compound	space group	case	method	remark	result
Hf3Si3N8	R-3m	-	PET-OMat-S+D3(BJ) (machine-learned potential)	-	elastic tensor component C44 63.15 GPa; ν_VRH 0.347; polycrystalline longitudinal sound velocity 6.452 km s⁻¹; S-wave velocity of the polycrystalline material 3.120 km s⁻¹; elastic-constant Debye temperature T_D 473.5 K
Cd2SSe	Pmc2_1, No. 26	Pmc21 ordered phase, 67% dissimilar pairs	DFT (PBE)	-	D_calc 5.009 g cm⁻³; avg. NN distance r_NN 2.597 angstrom
WSe3	P4/nmm	-	r²SCAN+rVV10	doubtful	D(E) averaged from about 0.2 eV below to about 0.2 eV above E_F 0.297 states/eV per atom
NbTaLi2O6	R3, No. 146	uniaxial ε_[0001] = +3%, ε_⊥ = 0	PET-OMAD-S (machine-learned potential)	-	strain energy per atom 7.040 meV atom⁻¹; uniaxial tensile stress (negative in compression) 6.967 GPa